Computed values

When Sr4TiCoO8 (Cmmm) (at 8 GPa) is calculated with r²SCAN (remark: doubtful: the run may have ended in a false, metastable or unconverged electronic or spin state), the a-axis lattice constant is 5.291 Å, the unit-cell parameter b is 12.39 Å, the c lattice constant is 5.289 Å, the minimum distance from Co to its nearest neighbors is 1.830 Å and the maximum distance from Co to its first-shell neighbors is 1.938 Å.
We ran GGA-PBEsol on Ag₃AuC₄N₄S₄ (#1) and found that its a-axis lattice constant is 5.966 Å, its unit-cell parameter b is 6.048 Å, its c lattice constant is 7.965 Å, its crystal density is 4.394 g/cc and its average nearest-neighbor distance is 1.510 Å.